Calculated properties

r²SCAN predicts that a neutral tin vacancy (VSn) (next to 6 Se) in SnGe2SSe2 (P3m1) (36-atom cell, from the pure elements) has a defect formation energy of 0.80 eV.
HSE gives a neutral gallium vacancy (VGa) (site 3 of 3) in La2Au3ZnGa4 (P-4m2) (30-atom cell, from the pure elements) (remark: doubtful: it includes the strain energy of another functional's geometry) a defect formation energy of 1.85 eV.
SevenNet-l3i5 (machine-learned potential) gives a neutral Li interstitial in Pm2O3 (P-3m1) (30-atom cell, Pm-rich) a defect formation energy of 1.26 eV.
WC gives a neutral As vacancy (8-fold site) in Sr2Ag4SbAs3 (P-4m2) (30-atom cell, from the pure elements) (remark: doubtful: it includes the strain energy of another functional's geometry) a defect formation energy of 0.60 eV.
r²SCAN gives the neutral indium self-interstitial (In_i) in La3Rh2In3 (P31m) (24-atom cell, from the pure elements) a defect formation energy of -0.51 eV.
GGA-PBEsol gives a neutral Ge vacancy in LaIrGe (P63/mmc) (24-atom cell, from the pure elements) a defect formation energy of 2.61 eV.
DFT-LDA predicts that neutral antisite yttrium on the indium sublattice (YIn) in Y2ScInO (P4/mmm) (30-atom cell, from the pure elements) (remark: doubtful: it includes the strain energy of another functional's geometry) has a defect formation energy of 2.59 eV.
SevenNet-0 (machine-learned potential) predicts that a neutral platinum vacancy (VPt) (next to 8 Pt and 4 W) in WPt6Ni (P4/mmm) (32-atom cell, from the pure elements) has a defect formation energy of 0.90 eV.
GGA-PBEsol predicts that a neutral francium vacancy (VFr) in Fr2AgBiCl6 (Fm-3m) (30-atom cell, from the pure elements) has a defect formation energy of 4.13 eV.
MACE-MPA-0 (machine-learned potential) predicts that a neutral Te vacancy (site 1 of 5) in W3MoS3Te5 (P1) (24-atom cell, from the pure elements) (remark: doubtful: it includes the strain energy of another functional's geometry) has a defect formation energy of 1.26 eV.
DFT-LDA gives a neutral lanthanum vacancy (VLa) in CaLaCuSSe2 (Cmcm) (36-atom cell, from the pure elements) (remark: doubtful: it includes the strain energy of another functional's geometry) a defect formation energy of 7.57 eV.
GGA-PBEsol predicts that the neutral calcium self-interstitial (Ca_i) in Ca2Ni2GaC (Immm) (24-atom cell, from the pure elements) has a defect formation energy of 2.08 eV.